Computed values

SiO₂ layer on Si(001), Si dangling bond (backed by three Si, a centre of the Pb family) near the interface, 0.9 Å into the Si from interface 1, total charge 0, reaction: Si-H + H′2 → Si-H′ + HH′ by HSE06 (remark: one path at one site in one model; this method missed its lab check) → forward activation energy 2.66 eV, reverse barrier 2.52 eV, energy difference between final and initial states, E_f − Ei 0.14 eV